Computed values

[r²SCAN on HSE06 geometries] indium gallium zinc oxide [P2/m], zinc-site lithium neighboring gallium-site silicon (Li_Zn–Si_Ga), Ga and Zn ordered in rows, charge +1, spin 1/2, about C1 symmetry, nucleus: In with 6 O at 2.15 to 2.25 Å, 3.11 Å from the atom with the most spin (remark: the isotropic part lacks core polarization): Fermi contact hyperfine parameter a of ¹¹⁵In = -13.6 MHz, ¹¹⁵In anisotropic HF coupling A_aniso (A∥ = A_iso + 2A_aniso) = -0.43 MHz
[ωB97M-V//ωB97X-D3(BJ)] gas-phase ion-pair formation e⁻ + Si(iBu)Cl2 → SiCl2⁻ + iBu⁺ (rearranged) + e⁻ (remark: not checked against measurements): thermochemical threshold at 0 K = 7.09 eV
[r2SCAN] carbon [Fd3̄m], substitutional tellurium (Te_C): unpaired electron count at charge +2 = 0.0, unpaired electron count at charge +1 = 1, unpaired electron count at charge 0 = 0.0, unpaired electron count at charge -1 = 1
[r2SCAN] oxygen vacancy in amorphous indium–gallium oxide (In:Ga atomic ratio 1:2) (remark: a learned potential made the glass; not checked against measurements): standard deviation over samples of the long-range migration barrier from the deepest site, charge +2 = 0.36 eV
[scalar-relativistic r²SCAN] free pair of neutral phosphorus and gallium atoms, head-on approach along the lowest potential curve found, at the stated c.m. energy (remark: not checked against measurements): minimum internuclear distance at a collision energy of 1 eV = 1.692 angstrom, minimum internuclear distance at a collision energy of 3 eV = 1.589 angstrom, minimum internuclear distance at a collision energy of 10 eV = 1.408 angstrom, minimum internuclear distance at a collision energy of 30 eV = 1.180 angstrom, minimum internuclear distance at a collision energy of 100 eV = 0.907 angstrom, minimum internuclear distance at a collision energy of 300 eV = 0.694 angstrom
[r2SCAN] amorphous In-Ga-Zn oxide (In:Ga:Zn = 10:1:1), O atom (bonded to 3 In; 3.22 Å from the defect) at an O vacancy holding one H (charge -1; as H on metal; the missing O was bonded to 2 In and 1 Ga; nearest metals Ga at 2.0 Å, In at 2.7 Å, In at 3.0 Å, In at 3.1 Å and In at 3.4 Å) (remark: not checked against measurements; a learned potential made the glass; it may ionize in a larger cell; metals trap two of the electrons, and in HSE06 such forms are almost never as stable as charge +1; includes a lasting rearrangement of the glass; without the cell's charged background, about 0.2 eV higher per unit of positive charge; with the core hole its sign may differ): initial-state contribution to the O 1s binding energy shift from the average over O atoms in the defect-free film = -0.13 eV, change in the atom's initial-state O 1s binding energy on introducing the defect = 0.09 eV
[r2SCAN] Rh [Fm-3m], interstitial B (remark: not checked against measurements): formation energy above that of the most favorable B site = 0.00 eV
[r2SCAN] amorphous In-Zn-O with In:Zn = 2:1, O atom (bonded to 4 In; 1.73 Å from the defect) at interstitial H (charge -1; as a hydroxyl; nearest metals In at 2.3 Å, Zn at 2.3 Å, In at 2.4 Å, In at 2.5 Å and In at 2.9 Å) (remark: not checked against measurements; a learned potential made the glass; it may ionize in a larger cell; metals trap two of the electrons, and in HSE06 such forms are almost never as stable as charge +1; includes a lasting rearrangement of the glass; without the cell's charged background, about 0.2 eV higher per unit of positive charge; with the core hole its sign may differ): initial-state contribution to the O 1s binding energy shift from the average over O atoms in the defect-free film = -0.34 eV, change in the atom's initial-state O 1s binding energy on introducing the defect = -0.23 eV
[ωB97M-V//ωB97X-D3(BJ)] gas-phase dissociation SnMe(OH)3⁺ → SnMe(OH)2⁺ + OH (remark: not checked against measurements): D(0 K) = 1.15 eV
[HSE06 on r²SCAN+rVV10 geometries] Hf₀.₅Zr₀.₅O₂ in the centrosymmetric, antipolar orthorhombic Pbca structure, lattice-matched to the polar phase's (111) plane under +3% biaxial strain, own minimum-energy orientation, cation disorder from a single Hf₁₆Zr₁₆O₆₄ SQS (remark: not checked against measurements): ΔE_HOMO relative to the polar Pca2_1 film, aligned at the anions = -0.04 eV, CBM relative to the polar Pca21 film's CBM, anion-aligned = -0.26 eV
[RPBE + defect scattering theory] aluminium [Fm3̄m], substitutional nickel (Ni_Al): dρ_0/dc (c → 0) = 1.81 μΩ cm per at.%
[r²SCAN with semicore states] amorphous phase of In-Ga-Zn-O with 2:1:1 cation stoichiometry, O atom (bonded to 1 In, 1 Ga and 1 Zn at 1.84 to 2.27 Å), undefected host, quenched structure no. 1 (remark: such values missed their lab check; a learned potential made the glass): oxygen-17 quadrupolar coupling C_Q = 3.78 MHz
[transition-state theory on ωB97M-V//r²SCAN+rVV10] hydroxylated monoclinic ZrO₂(1̄11) with 4.5 bridging OH nm⁻², H2 adsorbed on a full inhibitor layer of aniline (bound by aniline + OH* → C6H6N* + H2O; 2.3 per nm²), surface cell area 1.33 nm², p = 10 Pa (remark: r2SCAN+rVV10 missed its lab check on layers' densities and losses): log10(equilibrium coverage) of the molecularly adsorbed species at 250 °C, as a fraction of sites and with reactions neglected = -7.7
[LAK] Pd₂NiTe₂ [Ibam], after r2SCAN structural relaxation, unit cell with c < a < b: mean Fermi velocity vF = 4.47 ×10⁵ m/s
[PBE0-D3(BJ)/SMD//B3LYP-D4 with 12 explicit outer waters] aqueous half-reaction [MoF2(OH)2(H2O)2] + e⁻ ⇌ [MoF2(OH)2(H2O)2]⁻ (remark: the method's mean absolute error on like measurements is 0.19 V): standard potential E° vs. SHE = -0.28 V
[r²SCAN on r²SCAN+rVV10 geometries] hydrogenated amorphous silicon carbonitride (SiCN:H) with 21% H (modelled as Si46N32C26H28), reaction Si-H + NH3 → Si-NH2 + H2 of one molecule with one Si-H bond, at one 1.49 Å bond picked as typical, with the attacked Si bonded to 1 H, 1 N and 2 C, and the leaving H to 1 Si (remark: the same calculation in r2SCAN+rVV10 missed its lab check on reaction energies; the glass is a bond-switching model; other bonds change too; this glass's gap and easiest reactions may be those of defects): energy change on reaction (starting from the free gas and the empty glass, by-product lost to the gas phase, negative if energetically favoured) = 0.05 eV
[r2SCAN] amorphous In-Ga-Zn oxide (In:Ga:Zn = 3:1:1), interstitial H (charge +1) (remark: not checked against measurements; a learned potential made the glass; without the cell's charged background, about 0.2 eV higher per unit of positive charge; with the core hole its sign may differ; some sites include a lasting rearrangement of the glass): initial-state O 1s core-electron binding energy shift (ΔCEBE) from the same atoms in the defect-free host, averaged over non-hydroxyl O within 4 Å of the defect, mean of 16 sites sampled = 0.11 eV, initial-state O 1s core-electron binding energy shift (ΔCEBE) from the same atoms in the defect-free host, averaged over non-hydroxyl O within 4 Å of the defect, minimum of 16 sites sampled = 0.04 eV, ΔBE(O 1s) (initial state, with defect minus without for the same atoms, mean over non-OH O at r ≤ 4 Å from the defect, max over 16 sites) = 0.17 eV
[r²SCAN+rVV10//rev-vdW-DF2] N₂H₄* + Cl* → NH₂NH* + HCl* step on the (111) surface of Mo (remark: the same calculation in rev-vdW-DF2 missed its lab check; freeing the products takes more than this barrier; a reactant or product has no intact minimum): activation energy relative to the separately adsorbed reactants = 1.46 eV
[B2GP-PLYP-D3(BJ)//ωB97X-D3(BJ)] the gas-phase dissociation InMe2(OH) → InMe2 + OH (remark: not checked against measurements): ΔE_diss(0 K) = 3.97 eV
[PBEsol (partly with r²SCAN force constants) + T-matrix and Boltzmann transport] MgO [Fm-3m], Li on Mg's site, charge -1, no free-carrier scattering, 1e20 defects/cm³ (remark: the same calculation in r2SCAN missed its lab check on dopants that give free carriers): phonon thermal conductivity at 300 K with the defect's mass mismatch but unchanged force constants = 51.4 W/(m·K)
[rev-vdW-DF2] atomic H adsorbed on Si-terminated hexagonal MoSi2(10-11): net QTAIM charge on the adsorbate = -0.57 e, work function change upon adsorption at one adsorbate per 1.07 nm² = -0.12 eV, ω_max of the adsorbate (harmonic) = 1433 1/cm
[r2SCAN] Au interstitial in a-As₂Se₃, q = -1, midgap Fermi level, mean over the most stable site in each supercell (remark: not checked against measurements; a learned potential made the glass; the guest binds to a flaw of the glass in some cells): solution energy relative to bulk Au = 0.05 eV, solution energy relative to an isolated Au atom = -3.37 eV
[RPBE//rev-vdW-DF2] CFO on Ru(0001) (remark: the same calculation in rev-vdW-DF2 missed its lab check; some starts fell apart, so it may be short-lived): ΔE_form (ref. H₂O(g), CH₄(g), HF(g), H₂(g)) = 2.13 eV
[HSE06] As-terminated In₀.₅Ga₀.₅As(001) capped with Al₂O₃, Al atom (bonded to 4 O at 1.72 to 1.88 Å; 1.8 Å into the amorphous Al2O3 from the interface) in a stack (remark: one small model of the interface; the alloy is an ordered stand-in): IAO partial charge on Al in the ground state = 1.30 e
[scalar-relativistic PBE0] an isolated pair of neutral Mn and Hg atoms, lowest electronic state found, relative to the separate atoms (remark: not checked against measurements): V(r = 0.3 Å) = 10965.8 eV, V(r = 0.35 Å) = 7264.7 eV, V(r = 0.4 Å) = 4937.7 eV, V(r = 0.45 Å) = 3475.8 eV, V(r = 0.5 Å) = 2516.0 eV, V(r = 0.6 Å) = 1369.7 eV
[r²SCAN-D4/SMD//B3LYP-D4] aqueous cleavage of the Si-H bond of Si(OSiH3)3-H (a cluster model of silicon's native oxide) by F⁻ with NH4⁺, 3 additional explicit water molecules, 1 M preassociated etchant, associative pathway (remark: this method missed its lab check): relative Gibbs energy of the pre-reactive complex (25 °C, separated reactants as zero) = 22.5 kJ mol⁻¹, free energy of the Si–F bond-forming transition state TS1 relative to the isolated reactants at 25 °C = 35.1 kJ mol⁻¹, Gibbs free energy of the intermediate (adduct) relative to the separated reactants at 25 °C = 27.8 kJ mol⁻¹, G(TS2) − G(separated reactants) for Si–H cleavage with 2 H transfers at 25 °C = 62.7 kJ mol⁻¹, product-complex free energy at 25 °C, referenced to the free reactants = -62.3 kJ mol⁻¹
[HSE06 on r²SCAN geometries] amorphous In-Ga-Zn oxide (In:Ga:Zn = 1:3:2), O atom (neighbours Ga at 1.85 Å (which has 3 O), Ga at 1.87 Å (4 O), In at 2.13 Å (5 O); 3.13 Å from the defect) at an O vacancy holding one H (charge 0; as H on metal; the missing O was bonded to 2 Ga and 1 Zn; nearest metals Ga at 1.7 Å, Ga at 1.8 Å, Zn at 2.0 Å, Ga at 3.5 Å and Zn at 3.6 Å) (remark: not checked against measurements; a learned potential made the glass; this form is never the stable one in HSE06): Fermi contact coupling A_iso of ¹⁷O = -55.9 MHz, ¹⁷O hyperfine principal value (smallest in magnitude) = -44.4 MHz, ¹⁷O hyperfine principal value (intermediate in magnitude) = -45.1 MHz, principal ¹⁷O HFCC (largest in magnitude) = -78.2 MHz
[B3LYP-D4/C-PCM with no outer waters] [Ga(C₄H₅NO₄)(H₂O)₃]⁺ dissolved in water, octahedral, singlet, ligand bound by 1 amine N and 2 carboxyl O; ligand, in any protonation state: L-aspartate: d(O–H) of the most positively charged hydrogen = 0.974 angstrom, zero-point energy = 468.5 kJ mol⁻¹, co-ordination number of the gallium centre = 6
[r²SCAN+rVV10] bare W(110), SiH2I2 adsorbed on a full inhibitor layer of (dimethylamino)trimethylsilane (bound by SiMe3(NMe2) → SiC5H14N* + ½ H2; 2.0 per nm²), 1.48 nm² cell: closest approach of the molecule's Si to any inhibitor H atom = 2.82 angstrom, precursor Si height relative to the top of the undisturbed layer (highest heavy atom) = 1.2 angstrom, Bader net charge of the adsorbate = 0.02 e
[PBEsol] rutile TiO2 with 5 Sn for Ti in 8 formula units, one quasi-random cell, stress-free, space group Imm2, the ideal rutile cell's axes a ≤ b, single domain at 0 K and fixed strain (remark: the same calculation in r2SCAN+rVV10 missed its lab check; undoped rutile TiO2 comes out much too soft): lowest principal value of the static dielectric constant κ = 25.3, middle principal value of the diagonalised static permittivity tensor = 27.2, static dielectric constant εs (largest principal component) = 29.4
[B2GP-PLYP-D3(BJ)//ωB97X-D3(BJ)] gas-phase DEA reaction TaH₂Cl₃ + e⁻ → TaH₂Cl₂⁻ + Cl (remark: not checked against measurements): thermochemical threshold at 0 K = 2.94 eV
[PBEsol on r²SCAN+rVV10 geometries] rutile cell of 8 TiO₂ formula units with 2 Ti replaced with Pb and 2 O atoms removed, lowest in energy of the arrangements tried, relaxed to σij = 0, Cm space group, indexed on the ideal rutile cell with a ≤ b (remark: not checked against measurements; the rutile cell is probably only metastable; the rutile cell is partly reconstructed): average Born effective charge of O along the a axis = -3.00 e, site-averaged b-axis Born effective charge of oxygen = -3.00 e, mean cc component of the Born effective charge tensor of O = -2.82 e